With r2SCAN+rVV10, we obtain for C17H16N4S in P-1 a S-site V$_{zz}$ of 21.3 ×10²¹ V/m², an EFG asymmetry (S) of 0.07, a S quadrupolar coupling constant C$_Q$ (absolute value) of 35.7 MHz and a maximum sulfur nuclear quadrupole resonance (NQR) frequency of 17.9 MHz.
Calculations on C$_{17}$H$_{16}$O$_4$ in P1 with r2SCAN + SOC yield a hole-band spin splitting of 0.00 meV and a spin-orbit-induced spin splitting in the conduction band of 0.00 meV.
With r²SCAN, we obtain for TiAu$_3$ in Pmmn a bandgap calculated with spin–orbit coupling (SOC) of 0.00 eV.
Calculations on CoNi2Pd in P4/mmm with r²SCAN yield a net spin moment of 0.91 Bohr magnetons per atom.
With r2SCAN+U+rVV10, we obtain for MnO2 in R-3m a magnetization of 1.12 T.
With r2SCAN+U, we obtain for Sr2Co2O5 in P4/mmm a nearest-neighbour bond length d(Co–O) of 1.81 Å and a nearest-neighbour bond length d(Sr–O) of 2.68 Å.
Calculations on CuMg$_2$WO$_6$ in P1 with r²SCAN yield an E$_{coh}$ (SOC) of 5.44 eV atom⁻¹.
Calculations on Y$_6$GaS$_5$ in C2/m with r²SCAN yield a nearest-neighbour bond length d(Y–Ga) of 2.79 Å and a nearest-neighbour bond length d(Y–S) of 2.80 Å.
Calculations on Sr2Rh4AgSn3 in P-4m2 with r²SCAN yield a N(E$_F$) of 0.40 per eV per atom.
With r²SCAN, we obtain for ordered Ba$_{0.5}$Ca$_{0.5}$F$_2$ in I4$_1$/amd a Ca quadrupolar coupling constant C$_Q$ (absolute value) of 0.424 MHz, a maximum calcium nuclear quadrupole resonance (NQR) frequency of 0.091 MHz, a F-site V$_{zz}$ of 1.70 ×10²¹ V/m² and an EFG asymmetry (F) of 0.28.
Calculations on Cs$_3$La(AsO$_4$)$_2$ in P-3m1 with r²SCAN yield an in-plane (ab) hole effective mass of 12 m0 and a c-axis hole mass m$_h$,c of 40 m0.
Calculations on Na$_2$PbUSe$_4$ in P2/m with HSE06 yield a calculated energy band gap of 1.94 eV.
Calculations on ScAu5 in C2/m with r²SCAN yield a reflectivity at 450 nm of 46 %, a reflectivity at 550 nm of 47 %, a reflectivity at 633 nm of 58 % and a reflectivity at 650 nm of 58 %.
With HSE06, we obtain for Rb3AcU2O9 in P-3m1 a calculated energy band gap of 3.69 eV.
With r²SCAN, we obtain for Sr4Ir2Zn3 in C2/m (remark: metallic, and in good metals electrons carry most of the heat) a bulk/shear modulus ratio of 1.91, a longitudinal sound velocity of 3.08 km s⁻¹, a shear sound velocity of 1.71 km s⁻¹, a Debye sound velocity v$_D$ of 1.91 km s⁻¹, a Θ$_D$ of 190 K and a κ$_{ph}$,min of 0.40 W/m·K.
Calculations on La2CuGa3 in P-6m2 with r²SCAN yield a ρλ product along the least favorable axis of 26.9 ×10⁻¹⁶ Ω m².
Calculations on bismuth trifluoride (BiF$_3$) in Cmcm with r2SCAN shifted to the HSE06 gap + SOC yield a RI at 589 nm (along a) of 1.94, a refractive index n$_b$ at 589 nm of 1.89 and a refractive index n in the crystallographic c direction at λ = 589 nm of 1.91. In the lab, BiF3 (cubic, Fm-3m) shows a refractive index of 1.74 (at 589 nm).
Calculations on C$_4$H$_{11}$GaN$_2$S$_2$ in P2$_1$/c with r2SCAN+rVV10 yield a compression modulus of 21 GPa.
With r²SCAN, we obtain for Ba$_8$Sr in Cmcm a calculated energy band gap of 0.00 eV.
Calculations on MgHfZr6 in P4/mmm with r²SCAN yield an ε$_1$ at 633 nm of -9.5 and a dielectric loss factor ε″ at 633 nm wavelength of 25.
With r2SCAN+U, we obtain for Sr$_2$GdCu$_2$GaO$_7$ in Ima2 a Ga-site V$_{zz}$ of -9.24 ×10²¹ V/m², an EFG asymmetry (Ga) of 0.17, a Ga quadrupolar coupling constant C$_Q$ (absolute value) of 38.2 MHz and a maximum gallium nuclear quadrupole resonance (NQR) frequency of 19.2 MHz.
With r²SCAN, we obtain for Zr$_4$C$_2$Te in R-3m a N(E$_F$) of 0.35 per eV per atom.
With r²SCAN, we obtain for TiCoZn2 in P21/m a net spin moment of 0.00 Bohr magnetons per atom.
Calculations on K$_3$Pb$_2$Cl$_8$ in P-1 with r2SCAN+rVV10 yield a splitting between the top valence band and the next same-spin band of 0.11 eV.